DFT results

rev-vdW-DF2 run on dissociation of SiCl₃OCH(CH₂N(CH₃)₂)(CH₃)* into dmap* and SiCl₃* on Ni/Si-terminated NiSi(111), dmap: 1-dimethylamino-2-propoxide (remark: not checked against measurements) finished: reaction energy at infinite separation of the adsorbed species = -0.82 eV
optB88-vdW//rev-vdW-DF2 run on splitting of surface-bound N2H4 into 2 surface-bound NH2 fragments on molybdenum(110) with a pre-existing bromine coverage of 3.6 atoms per nm², 1.12 nm² cell (remark: not checked against measurements) finished: reaction energy at infinite separation of the adsorbed species = -2.61 eV
optB88-vdW//r²SCAN+rVV10 run on amorphous SiO₂ with a methylated surface, used as a model of SiOCH, having 2.8 Si-CH₃ and 1.4 OH per square nanometer, reaction SiMe3(NHSiMe3) → hmds* + H* (by N-H scission, opening one of the surface's Si-O bonds; SiMe3(NHSiMe3) = hexamethyldisilazane), supercell area of 1.45 nm² (remark: not checked against measurements; one patch of a glass that a learned potential made; the slab may have a lower form) finished: ΔE_rxn (separated reactants → adsorbed products) = 0.78 eV
r²SCAN+rVV10//rev-vdW-DF2 run on reaction MoH2Cp2* + H* → MoH2(Cp)* + CpH* on Mo/N-terminated β-Mo2N(001) (remark: this method puts whole depositions too far uphill) finished: reaction energy at infinite separation of the adsorbed species = -0.56 eV
HSE06-D3(BJ)//r²SCAN+rVV10 run on Si(001)-(2×1) with H on the surrounding sites and one subsurface Sb atom right under the reaction site, reaction Cl* + H* → HCl(g) (recombinative desorption) at neighbouring atoms of two dimers in one row (Si-Cl and Si-H), surface supercell of 2.36 nm² (remark: not checked against measurements) finished: E_rxn, adsorbed final state, no desorption = 1.82 eV
optB88-vdW//rev-vdW-DF2 run on TaH₂* → TaH* + H* on the Si-terminated TaSi₂(101̄2) surface (remark: this method puts whole depositions too far uphill; the surface itself rearranges) finished: reaction energy at infinite separation of the adsorbed species = 0.24 eV
rev-vdW-DF2//r²SCAN+rVV10 run on hydroxylated monoclinic ZrO2(-111), with 4.5 bridging OH per nm², reaction [C4H9S]* + HfCl4 → Cl* + [C4H9S]HfCl3 at a full inhibitor layer of butanethiol (bound by BuSH + OH* → C4H9S* + H2O; 3.0 per nm²), less one molecule per cell,, 1.33 nm² cell (remark: not checked against measurements) finished: reaction energy to the fully separated products, referenced to the separated reactants = 0.54 eV
optB88-vdW//rev-vdW-DF2 run on dissociation of adsorbed CHNCH into adsorbed HCN and CH on the Si-terminated (112) surface of tetragonal MoSi₂ (remark: not checked against measurements; the surface itself rearranges) finished: reaction energy at infinite separation of the adsorbed species = -0.97 eV
ωB97M-V//r²SCAN+rVV10 run on otherwise clean GaN(10-10), reaction NH2* + H* → NH* + H2(g) (elimination from an adsorbed fragment; the group's H leaves with the other site's H, and its N atom bonds to that site) at two bonded surface atoms (Ga-NH2 and N-H), 1.32 nm² cell (remark: not checked against measurements) finished: reaction energy to the separated products = 3.99 eV
ωB97M-V//r²SCAN+rVV10 run on a-Si₃N₄ with 4.3 NH₂/nm² and 4.3 NH/nm², reaction N-H* + hexyne → N-(hexyne·H)* (hexyne = 3-hexyne), supercell area of 1.16 nm² (remark: not checked against measurements; its edge-sharing tetrahedra may be unusually reactive; one patch of a glass that a learned potential made; the slab has a lower form) finished: ΔE_rxn (separated reactants → adsorbed products) = -1.47 eV
r²SCAN+rVV10//rev-vdW-DF2 run on the reaction Me-amd* → CH3CNCH3* + CH3N* on Ru/Si-terminated CsCl-type RuSi(110), Me-amd: N,N'-dimethylacetamidinate (remark: not checked against measurements) finished: reaction energy at infinite separation of the adsorbed species = 0.03 eV
rev-vdW-DF2//r²SCAN+rVV10 run on Si(100)(2×1) saturated with one NH₂/H pair per dimer (all NH₂ on one side of the row), reaction Si-H* + aniline → Si-NHPh* + H2, supercell area of 1.18 nm² (remark: not checked against measurements) finished: ΔE_rxn (separated reactants → adsorbed products) = -0.56 eV, reaction energy to the fully separated products, referenced to the separated reactants = -0.52 eV, desorption energy E_des of the gas-phase product = 0.03 eV
RPBE//rev-vdW-DF2 run on Al(CH₃)₂I* → Al(CH₃)₂* + I* on the Al-terminated Al₃Ta(110) surface (remark: this method puts whole depositions too far uphill) finished: reaction energy at infinite separation of the adsorbed species = 0.13 eV
rev-vdW-DF2 run on the reaction CCCC* → CCC* + C* on Ru(0001) (remark: not checked against measurements) finished: reaction energy at infinite separation of the adsorbed species = -0.69 eV
RPBE//rev-vdW-DF2 run on the reaction Si3H8* + F* → SiH3SiH2SiH2* + HF* on Si-terminated C49-TiSi2(021) (axes a < c < b) (remark: not checked against measurements; an adsorbate has partly split) finished: reaction energy at infinite separation of the adsorbed species = 0.50 eV
rev-vdW-DF2 run on reaction CH3O* → HCHO* + H* on Si-terminated ZrSi2(021) (axes c < a < b) (remark: not checked against measurements) finished: reaction energy at infinite separation of the adsorbed species = 0.39 eV
rev-vdW-DF2//r²SCAN+rVV10 run on pristine AlN(101̄0), etch step HF(g) → F (on 1 Al) + H (on 1 N) (HF splitting its H-F bond, starting over Al and N), in-plane cell area of 0.93 nm² (remark: not checked against measurements) finished: product energy relative to the separated reactants = -3.44 eV
r²SCAN+rVV10//rev-vdW-DF2 run on CH₃CHCH* → CH₃CHC* + H* on the Al-terminated Al₃Ti(110) surface (remark: not checked against measurements) finished: reaction energy at infinite separation of the adsorbed species = 0.13 eV
optB88-vdW//rev-vdW-DF2 run on WO(C₂H₄)Cl₃* → WOCl₃* + C₂H₄* on W(110) (remark: this method puts whole depositions too far uphill; a bond is so stretched that an adsorbate may be little more than its pieces) finished: reaction energy at infinite separation of the adsorbed species = -1.01 eV
PBE0-D3(BJ) on r²SCAN+rVV10 geometries run on amorphous Zn2SiO4, reaction Si-O + H2O → Si-OH + H-O of one molecule with one Si-O bond, at one 1.62 Å bond picked as typical, with the attacked Si bonded to 4 O, and the leaving O to 1 Si and 2 Zn at angles of 120° and 141° to the bond (remark: the same calculation in r2SCAN+rVV10 missed its lab check on reaction energies; a learned potential made the glass; other bonds change too; the search is unsure in glasses with a metal; the attacked bond doesn't fully break) finished: E(product) − E(empty glass) − E(free molecule) = 0.34 eV
rev-vdW-DF2 run on elementary step H₂O* + * → OH* + H* on Rh(211) (remark: not checked against measurements) finished: reaction energy at infinite separation of the adsorbed species = -0.49 eV
optB88-vdW//rev-vdW-DF2 run on reaction Ni(CH2CHCH2)(Cp)* → Ni(CH2CHCH)(Cp)* + H* on Si-terminated NiSi2(111) (remark: this method puts whole depositions too far uphill) finished: reaction energy at infinite separation of the adsorbed species = -0.44 eV
r²SCAN+rVV10 run on amorphous WO₃ with 4.1 OH/nm² (model of the native oxide on W), reaction O-H* + Ru(PhEt)(Et-chd) → O-Ru(Et-chd)(PhEt·H)* (Ru(PhEt)(Et-chd) = (1-ethyl-1,4-cyclohexadiene)(ethylbenzene)ruthenium), supercell area of 1.46 nm² (remark: not checked against measurements; one patch of a glass that a learned potential made; the path runs on past a lower product) finished: ΔE_rxn (separated reactants → adsorbed products) = -1.27 eV
r²SCAN+rVV10//rev-vdW-DF2 run on CoH* + H* → Co* + H₂* on Co(0001) (remark: this method puts whole depositions too far uphill) finished: reaction energy at infinite separation of the adsorbed species = 0.60 eV
r²SCAN+rVV10//rev-vdW-DF2 run on the reaction CHCC* → CHC* + C* on Ir(211) (remark: not checked against measurements) finished: reaction energy at infinite separation of the adsorbed species = -0.83 eV
rev-vdW-DF2 run on elementary step CH₂CO* + * → CH₂C* + O* on Cu(111) (remark: not checked against measurements) finished: reaction energy at infinite separation of the adsorbed species = 0.54 eV
optB88-vdW//rev-vdW-DF2 run on reaction P2* → 2 P* on Si-terminated CoSi₂(111) (remark: not checked against measurements) finished: reaction energy at infinite separation of the adsorbed species = 0.20 eV
optB88-vdW//r²SCAN+rVV10 run on amorphous HfO2 with 6.7 OH per nm², reaction [C6H6N]* + MoCl5 → Cl* + [C6H6N]MoCl4 at a full inhibitor layer of aniline (bound by aniline + OH* → C6H6N* + H2O; 4.2 per nm²), 1.19 nm² cell (remark: not checked against measurements; one patch of a glass that a learned potential made; the separated products may be too high) finished: reaction energy to the fully separated products, referenced to the separated reactants = -0.86 eV
optB88-vdW//rev-vdW-DF2 run on surface reaction Al(CH₃)ClI_ads → Al(CH₃)Cl_ads + I_ads on Al₃Sc(111), Al/Sc termination (remark: this method puts whole depositions too far uphill) finished: reaction energy at infinite separation of the adsorbed species = -0.13 eV
rev-vdW-DF2 run on cleavage of IrCl(CO)₃* into IrCl(CO)₂* and CO* on IrSi(011) terminated by Si (axis convention b < a < c) (remark: this method puts whole depositions too far uphill) finished: reaction energy at infinite separation of the adsorbed species = -0.51 eV
optB88-vdW//r²SCAN+rVV10 run on a-Al₂O₃ (7.2 OH/nm²), reaction O-H* + MoO2Cl2 → O-MoO2Cl* + HCl at a full inhibitor layer of methanethiol (bound by MeSH + OH* → CH3S* + H2O; 4.5 per nm²), less one molecule per cell,, supercell area of 1.11 nm² (remark: not checked against measurements; one patch of a glass that a learned potential made; the separated products may be too high; the slab has a lower form) finished: reaction energy to the fully separated products, referenced to the separated reactants = -0.33 eV
r²SCAN+rVV10//rev-vdW-DF2 run on the reaction Ta((CH3)3CN)(N(CH3)2)3(NH2)* → Ta((CH3)3CN)(N(CH3)2)2(NH2)* + N(CH3)2* on N-terminated ε-TaN(10-11) (remark: this method puts whole depositions too far uphill) finished: reaction energy at infinite separation of the adsorbed species = -1.67 eV